Calculations on diffusion of the Ru vacancy along the Σ7 (321)[-111] symmetric tilt grain boundary in CsCl-type RuAl with RPBE (remark: not checked against measurements) yield a segregation energy from the same defect in bulk RuAl (negative if bound) of -0.90 eV.